Simulation summary

formula	symmetry	theory	shear modulus μ [GPa]	Young's modulus [GPa]
Sc2Au	Pnma	DFT (r2SCAN)	36	95